Computed values

CoGe<sub>2</sub>(110) on top of CuGaSe<sub>2</sub>(101) / r2SCAN+rVV10 / interface dipole: -0.08 eV
interface between VRh and SiGe(001) / r²SCAN / γ<sub>int</sub>: -0.04 J/m^2
SrCa<sub>2</sub>Cu (space group P4/mmm) / r²SCAN / Sr 4d projected DOS at the Fermi level (states/eV per Sr atom): 0.30 / Ca 3d projected DOS at the Fermi level (states/eV per Ca atom): 0.44 / Cu 3d projected DOS at the Fermi level (states/eV per Cu atom): 0.045
La<sub>2</sub>Ir<sub>3</sub>Ge (space group R-3m), 193Ir Mössbauer spectrum / r²SCAN / quadrupole splitting ΔE<sub>Q</sub> of Ir: 3.14 mm/s / principal EFG component V<sub>zz</sub> at the Ir site: 18.9 ×10²¹ V/m² / η<sub>Q</sub>(Ir): 0.71
K3Cu2RhCl9 (space group P-3m1) / HSE / calculated band-gap energy: 0.29 eV
Ba<sub>6</sub>Pd<sub>2</sub>PtAu (space group R3) / r²SCAN / principal EFG component V<sub>zz</sub> at the Pt site: -3.24 ×10²¹ V/m² / η<sub>Q</sub>(Pt): 0.00 / principal EFG component V<sub>zz</sub> at the Au site: -5.20 ×10²¹ V/m² / η<sub>Q</sub>(Au): 0.00 / abs(C<sub>Q</sub>) for Au: 68.7 MHz / highest Au NQR frequency: 34.4 MHz
MnIrPtAl (space group I-4m2) / r²SCAN / principal EFG component V<sub>zz</sub> at the Ir site: 15.8 ×10²¹ V/m² / η<sub>Q</sub>(Ir): 0.00
a-Ti<sub>0.8</sub>Be<sub>0.2</sub>O<sub>1.8</sub>/4H-SiC insulator-semiconductor interface / r2SCAN with hybrid band edges (remark: a learned potential made the glass; this method failed a lab check: barrier for electrons) / conduction band discontinuity ΔE<sub>c</sub> (positive if higher in Ti<sub>0.8</sub>Be<sub>0.2</sub>O<sub>1.8</sub>): -0.369 eV
Sn<sub>2</sub>TeSe<sub>6</sub> (space group C2/m), N<sub>Se</sub>, 4i site at (0.17, 0, 0.09), under the growth conditions most favorable for the defect / r2SCAN+rVV10 with HSE06 band edges / formation energy at the VBM for charge state 0: 3.60 eV
Al(111)/PtSi(011) / r2SCAN+rVV10 (remark: this method failed its lab check) / angle of contact: 22 °
Ba<sub>3</sub>Sb<sub>2</sub>O (space group Pbam), electrons / r2SCAN + SOC (remark: The undoped crystal's own electrons and holes change the coefficient by 10 μV/K or more up to 10¹⁸ per cm³ at 600 K and up to 10¹⁹ at 900 K, and the second set's often at heavier doping and lower temperature too. Those values hang on the gap, and on giving electrons and holes the same relaxation time. r2SCAN usually makes a gap too narrow. HSE06 gives these bands a gap of 0.90 eV) / Seebeck coefficient at 900 K and a carrier concentration of 1e+18 cm⁻³: -120 μV/K
BZO (space group R-3c), Zr<sub>i</sub>, in the growth limit that most favours this defect / r2SCAN with HSE06 band edges / energy of defect formation with the Fermi level at the gap centre: 0.30 eV
EuMg(CO<sub>3</sub>)<sub>2</sub> (space group R-3) / r2SCAN + SOC / local orbital moment on Eu for spin quantisation along the c axis: -0.007 μB / Eu orbital moment for magnetization along the a axis: -0.005 μB
Mn<sub>2</sub>(SO<sub>4</sub>)(OH)<sub>2</sub> (space group C2/c), temperature: 300 K / r2SCAN+U / heat-capacity-weighted phonon–phonon linewidth in per cent of frequency: 2.9
alpha-quartz GeO2 (space group P3121), P on Ge's site next to Y on Ge's site / HSE (remark: the host may rearrange around P_Ge–Y_Ge(+2); shallow levels aren't counted) / highest thermodynamically stable charge state: 2 e
K<sub>2</sub>Li<sub>2</sub>IrO<sub>4</sub> (space group C2/m) / r2SCAN shifted to the HSE06 gap / refractive index at 589 nm: 1.50
Sr<sub>2</sub>Zn<sub>2</sub>Sb<sub>2</sub>O (space group P6<sub>3</sub>/mmc), holes / HSE06 + SOC / peak τ-scaled power factor σS²/τ at 900 K under the constraint abs(S) ≥ 100 μV K⁻¹: 13 ×10¹⁰ W/(m K² s)
NiRhIrPd (space group P4mm) / r2SCAN + SOC / local orbital moment on Rh for spin quantisation along the c axis: 0.015 μB / local orbital moment on Ir for spin quantisation along the c axis: 0.027 μB / local orbital moment on Pd for spin quantisation along the c axis: 0.028 μB / Ni orbital moment for magnetization along the a axis: 0.036 μB / Rh orbital moment for magnetization along the a axis: 0.012 μB
Heusler Fe<sub>2</sub>TiSi / HSE06 + SOC / intrinsic carrier concentration at 900 K: 1.9e+15 cm⁻³
Zr<sub>12</sub>AuIn<sub>3</sub> (space group P4/mmm), 197Au Mössbauer spectrum / r²SCAN / quadrupole splitting ΔE<sub>Q</sub> of Au: -0.11 mm/s
Ni3Pt4Zn (space group I4/mmm) / r2SCAN + SOC / local orbital moment on Pt for spin quantisation along the c axis: 0.065 μB / Pt orbital moment for magnetization along the a axis: 0.084 μB
Mg<sub>2</sub>MnTcN<sub>4</sub> (space group P2) / r2SCAN shifted to the HSE06 gap / static refractive index n(0): 3.60 / high-frequency dielectric constant: 13.2 / refractive index at 589 nm: 3.41 / birefringence in the long-wavelength limit: 1.124 / Δn(589 nm): 0.476 / direct absorption edge (α = 1 μm⁻¹): 1.47 eV
Tl<sub>2</sub>OsBr<sub>4</sub>Cl<sub>2</sub> (space group C2/m), 189Os Mössbauer spectrum / r2SCAN+rVV10 / signed quadrupole coupling constant (QCC) of Os: 17.30 mm/s / principal EFG component V<sub>zz</sub> at the Os site: 24.3 ×10²¹ V/m² / η<sub>Q</sub>(Os): 0.01
Sr2ScAlS5 (space group Cmc2_1, #36), conduction electrons / r2SCAN + SOC / Seebeck coefficient at 300 K and a carrier concentration of 1e+21 cm⁻³: -17 μV/K
a-O<sub>66.67</sub>Zr<sub>33.33</sub>, Cr<sub>Zr</sub>, site-to-site average / HSE (remark: this method failed its lab check; a learned potential made the glass) / U_eff = E(q+1) + E(q−1) − 2E(q) at q = -1: 1.98 eV
AuGeP (space group C2) / r²SCAN / rms vibrational amplitude of gold along a single axis at T = 0 K: 0.031 Å / rms vibrational amplitude of germanium along a single axis at T = 0 K: 0.039 Å / rms vibrational amplitude of phosphorus along a single axis at T = 0 K: 0.045 Å
a-AlO<sub>1.29</sub>N<sub>0.14</sub>/single-layer MoSe<sub>2</sub> insulator-semiconductor interface / r²SCAN (remark: a learned potential made the glass; this method failed its lab check) / ρ (insulator): 3.122 g/cc / electronic contribution to the insulator's dielectric constant: 2.936
Al<sub>4</sub>SiC<sub>4</sub> (space group P6<sub>3</sub>mc), electrons / HSE06 + SOC / largest ratio of power factor to scattering time at 300 K: 8.1 ×10¹⁰ W/(m K² s) / largest ratio of power factor to scattering time at 600 K: 23 ×10¹⁰ W/(m K² s) / largest ratio of power factor to scattering time at 900 K: 40 ×10¹⁰ W/(m K² s)
Zr<sub>2</sub>PtSi (space group Amm2) / r²SCAN / principal EFG component V<sub>zz</sub> at the Pt site: 15.8 ×10²¹ V/m² / η<sub>Q</sub>(Pt): 0.85 / principal EFG component V<sub>zz</sub> at the Si site: 0.37 ×10²¹ V/m² / η<sub>Q</sub>(Si): 0.20
VNi6Ge (space group P4/mmm) / r2SCAN + SOC / magnetocrystalline anisotropy energy per unit volume: -0.011 MJ/m³ / E<sub>MAE</sub>: -0.0058 meV per magnetic atom
CrMn<sub>2</sub>Si<sub>6</sub> (space group C222) / r2SCAN + SOC / Mn orbital moment for magnetization along the b axis: 0.000 μB / Mn orbital moment for magnetization along the a axis: 0.003 μB
BaCuScSe3 (space group Cmcm) / HSE06 + SOC / undoped a-axis Seebeck coefficient at 600 K: -160 μV/K / Seebeck coefficient S<sub>b</sub> of the undoped material at 600 K: -286 μV/K / Seebeck coefficient S<sub>c</sub> of the undoped material at 600 K: 355 μV/K